DFT results

Compound; Symmetry; System; Functional; Remark; Result
V3O2F5; Immm; -; r2SCAN+U; -; "vibrational free energy (50 K) 64 meV/atom; vibrational free energy (100 K) 62 meV/atom; vibrational free energy (200 K) 54 meV/atom; vibrational free energy (298 K) 38 meV/atom; vibrational free energy (600 K) -49 meV/atom; vibrational free energy (1000 K) -219 meV/atom"
Cs3Sr2PaS6; C2/m; -; r2SCAN+rVV10; -; "vibrational free energy (50 K) 26 meV/atom; vibrational free energy (100 K) 20 meV/atom; vibrational free energy (200 K) -3 meV/atom; vibrational free energy (298 K) -38 meV/atom; vibrational free energy (600 K) -189 meV/atom; vibrational free energy (1000 K) -448 meV/atom"
Mg3Nb2O8; C2/m; -; r2SCAN meta-GGA; -; "rms displacement at 298 K (O, a) 0.081 Å; rms displacement at 298 K (O, b) 0.080 Å; rms displacement at 298 K (O, c) 0.081 Å"
Sr3AlSb3; Cmce; -; r2SCAN with spin–orbit coupling; The undoped crystal's own electrons and holes change the coefficient by 10 μV/K or more up to 10¹⁹ per cm³ at 900 K, and the second set's often at heavier doping and lower temperature too. Those values hang on the gap, and on giving electrons and holes the same relaxation time. r2SCAN usually makes a gap too narrow. HSE06 gives these bands a gap of 0.83 eV; "undoped conductivity over relaxation time (a, 300 K) 2.6e-06 ×10¹⁸ per Ω m s; undoped conductivity over relaxation time (a, 600 K) 0.0047 ×10¹⁸ per Ω m s; undoped conductivity over relaxation time (a, 900 K) 0.071 ×10¹⁸ per Ω m s; undoped conductivity over relaxation time (b, 300 K) 3.2e-06 ×10¹⁸ per Ω m s; undoped conductivity over relaxation time (b, 600 K) 0.0060 ×10¹⁸ per Ω m s; undoped conductivity over relaxation time (b, 900 K) 0.096 ×10¹⁸ per Ω m s"
Cu3AsSe2S2; Fmm2; p-type carriers; r2SCAN with spin–orbit coupling; The undoped crystal's own electrons and holes change the coefficient by 10 μV/K or more up to 10²¹ per cm³ at 300 K, up to 10²¹ at 600 K and up to 10²¹ at 900 K, and the second set's often at heavier doping and lower temperature too. Those values hang on the overlap, and on giving electrons and holes the same relaxation time. r2SCAN can close a real gap; "Seebeck coefficient at 900 K (doping 1e+18 per cm³) 50 μV/K; Seebeck coefficient at 900 K (doping 1e+19 per cm³) 51 μV/K; Seebeck coefficient at 900 K (doping 1e+20 per cm³) 55 μV/K; Seebeck coefficient at 900 K (doping 1e+21 per cm³) 79 μV/K"
Sr2PtN2; I4/mmm; temperature: 300 K; r2SCAN meta-GGA; -; "lattice thermal conductivity 7.7 W/(m K); isotopically pure lattice thermal conductivity 7.8 W/(m K); lattice thermal conductivity in 100 nm grains 5.3 W/(m K); lattice thermal diffusivity 4.1 mm²/s; isochoric heat capacity 1.89 MJ/(m³ K); heat capacity weighted anharmonic linewidth percent of frequency 1.3"
Ba2Cu2HfSe5; C2/m; electron transport; HSE06 with spin–orbit coupling; -; "Seebeck coefficient at 300 K (doping 1e+18 per cm³) -434 μV/K; Seebeck coefficient at 300 K (doping 1e+19 per cm³) -242 μV/K; Seebeck coefficient at 300 K (doping 1e+20 per cm³) -94 μV/K; Seebeck coefficient at 300 K (doping 1e+21 per cm³) -21 μV/K"
Bi13O20; I23; -; r2SCAN meta-GGA; -; net magnetic moment 0.03 μB per atom
beta-PbO2; P42/mnm; holes; r2SCAN with spin–orbit coupling; The undoped crystal's own electrons and holes change the coefficient by 10 μV/K or more up to 10²⁰ per cm³ at 300 K, up to 10²¹ at 600 K and up to 10²¹ at 900 K, and the second set's often at heavier doping and lower temperature too. Those values, of which some even have their sign reversed, hang on the overlap, and on giving electrons and holes the same relaxation time. r2SCAN can close a real gap; "Seebeck coefficient at 600 K (doping 1e+18 per cm³) -21 μV/K; Seebeck coefficient at 600 K (doping 1e+19 per cm³) -19 μV/K; Seebeck coefficient at 600 K (doping 1e+20 per cm³) 4 μV/K; Seebeck coefficient at 600 K (doping 1e+21 per cm³) 122 μV/K"
ScAlF6; Fm-3m; electron transport; HSE06 with spin–orbit coupling; The electrons are so heavy that they may hop rather than move in bands, which the calculation assumes; "Seebeck coefficient at 300 K (doping 1e+18 per cm³) -871 μV/K; Seebeck coefficient at 300 K (doping 1e+19 per cm³) -673 μV/K; Seebeck coefficient at 300 K (doping 1e+20 per cm³) -474 μV/K; Seebeck coefficient at 300 K (doping 1e+21 per cm³) -276 μV/K"
zinc-blende BeTe; -; -; r2SCAN meta-GGA; signs depend on the cell's orientation; second-harmonic coefficient (d14) 8.01 pm/V
MnV2TeO7; P-1; -; r2SCAN+U and HSE06; -; "electronic permittivity 4.37; ionic permittivity 5.81; refractive index 2.09; birefringence 0.153; reflectance below the gap 0.124; electronic polarisability 18.2 Å³ per formula unit"
BiGeTe3; P-31m; -; r2SCAN+rVV10; -; "highest phonon frequency 289 cm-1; mean phonon frequency 107 cm-1; Debye temperature of the mean phonon frequency 205 K; widest phonon gap 56 cm-1; zero point energy 19.9 meV/atom; isochoric specific heat at 298 K 0.182 J/(g K)"
Mg3MnS4; P2/c; -; r2SCAN meta-GGA; without LO-TO splitting; highest zone-center phonon frequency 335 cm⁻¹
C8H4O4Sn; C2; electrons; HSE06 with spin–orbit coupling; -; "Seebeck coefficient at 600 K (doping 1e+18 per cm³) -707 μV/K; Seebeck coefficient at 600 K (doping 1e+19 per cm³) -508 μV/K; Seebeck coefficient at 600 K (doping 1e+20 per cm³) -310 μV/K; Seebeck coefficient at 600 K (doping 1e+21 per cm³) -114 μV/K"
AgB3O5; Pna2_1; -; r2SCAN meta-GGA; signs depend on the cell's orientation; "Pockels coefficient (r51) 0.93 pm/V; Pockels coefficient (r13) 0.74 pm/V; Pockels coefficient (r33) 0.50 pm/V; Pockels coefficient (r42) -0.47 pm/V; Pockels coefficient (r23) 0.41 pm/V"
sidorenkite (Na3Mn(CO3)(PO4)); -; -; r2SCAN+U and HSE06; -; static dielectric constant 7.0
scheelite SrWO4; I4_1/a; electron transport; PBEsol on HSE06 bands with spin–orbit coupling; "The conductivity mass isn't shown to be converged with the carriers' mesh of wavevectors; Along at least one direction, the mobility isn't converged; The power factor isn't converged with the carriers' mesh of wavevectors; At their thermal speed the carriers would travel less than 0.5 nm between collisions, so transport in bands, which the calculation assumes, doesn't hold"; "conductivity mass at 300 K (a) 2.5 m_e; conductivity mass at 300 K (c) 9.9 m_e"
HoPtBi; F-43m; holes; r2SCAN with spin–orbit coupling; The undoped crystal's own electrons and holes change the coefficient by 10 μV/K or more up to 10¹⁹ per cm³ at 300 K, up to 10²⁰ at 600 K and up to 10²⁰ at 900 K, and the second set's often at heavier doping and lower temperature too. Those values, of which some even have their sign reversed, hang on the overlap, and on giving electrons and holes the same relaxation time. In the DFT code and without spin-orbit coupling, HSE06 gives these bands no gap; "highest power factor over relaxation time (300 K) 1.8 ×10¹⁰ W/(m K² s); highest power factor over relaxation time (600 K) 6.4 ×10¹⁰ W/(m K² s); highest power factor over relaxation time (900 K) 15 ×10¹⁰ W/(m K² s)"
LaBiS; P4/nmm; -; PBEsol with spin–orbit coupling; -; highest phonon energy 31 meV
Zn2SnGeN4; I-4; -; r2SCAN meta-GGA; -; "electronic permittivity 6.43; ionic permittivity 4.87; refractive index 2.54; birefringence 0.019; reflectance below the gap 0.189; electronic polarisability 15.2 Å³ per formula unit"
Ti3SnO7; P2_1/m; -; r2SCAN meta-GGA; has imaginary modes; "electronic permittivity 6.27; refractive index 2.50; birefringence 0.098; reflectance below the gap 0.184; electronic polarisability 20.1 Å³ per formula unit; highest polar longitudinal frequency 926 cm-1"
ZnIn2Te2Se2; C2; -; r2SCAN and r2SCAN+rVV10; -; static dielectric constant 11.1
Mg2AsN3; Cmc2_1; -; r2SCAN meta-GGA; -; volume 12.0 Å³ per atom
NdVO4; I4_1/amd; temperature: 300 K; r2SCAN meta-GGA; -; "median free path (heat carriers) 46 nm; median speed (heat carriers) 3.5 km/s; median lifetime (heat carriers) 12 ps"
CaAg8Zn4; I4/mmm; -; r2SCAN meta-GGA; -; "superconducting temperature at other mu star (0.10) 0.00 K; superconducting temperature at other mu star (0.16) 0.00 K"
ullmannite-type IrSbSe; -; -; r2SCAN meta-GGA; signs depend on the cell's orientation; Pockels coefficient (r41) 0.10 pm/V
ZnMn2O6; P-31m; temperature: 600 K; r2SCAN+U; -; "median speed (heat carriers along the worst direction) 1.8 km/s; median lifetime (heat carriers along the worst direction) 1.5 ps"
Zr2FeNiSb2; R3m; -; HSE06 hybrid DFT; -; "electronic permittivity 17.6; refractive index 4.19; birefringence 0.013; reflectance below the gap 0.378; electronic polarisability 22.9 Å³ per formula unit"
CaZnOS; P6_3mc; temperature: 300 K; r2SCAN meta-GGA; -; "lattice thermal conductivity within one 100 nm grain (a) 5.5 W/(m K); lattice thermal conductivity within one 100 nm grain (b) 5.5 W/(m K); lattice thermal conductivity within one 100 nm grain (c) 3.2 W/(m K)"
MgZn2TeO6; C2/c; p-type carriers; r2SCAN with spin–orbit coupling; -; "Seebeck coefficient at 900 K (doping 1e+18 per cm³) 863 μV/K; Seebeck coefficient at 900 K (doping 1e+19 per cm³) 665 μV/K; Seebeck coefficient at 900 K (doping 1e+20 per cm³) 466 μV/K; Seebeck coefficient at 900 K (doping 1e+21 per cm³) 268 μV/K"
ZnGaON; Pmc2_1; -; HSE06 hybrid DFT; -; "electronic permittivity 4.49; refractive index 2.12; birefringence 0.024; reflectance below the gap 0.129; electronic polarisability 5.98 Å³ per formula unit"